r2SCAN+rVV10 gives the ligand transfer F* + B(OCH3)3 → OCH3* + BF(OCH3)2, which hands OCH3 to a top Zn atom (originally bonded to 4 F and 1 O) on F-terminated wurtzite ZnO(10-10) with 11.9 F/nm² (surface area of 1.34 nm² per cell) (remark: the surface is metastable, as it has a lower form) an oxygen-zinc distance in the transition-state geometry, for the bond that forms of 1.93 Å, a boron-fluorine distance in the transition-state geometry, for the bond that forms of 1.34 Å, an interatomic B-O distance in the activated complex (bond cleaved by the reaction) of 2.34 Å, a r‡(F-Zn), shorter of two cleaved bonds of 2.67 Å, a r‡(F-Zn), longer of two cleaved bonds of 4.20 Å and a lower bound on ν‡, the imaginary frequency at the saddle point of 58 1/cm.